## RuP₂O₇ in P1̄
r2SCAN results
rms displacement along one axis at 298 K (Ru): 0.062 Å
rms displacement along one axis at 298 K (P): 0.069 Å
rms displacement along one axis at 298 K (O): 0.093 Å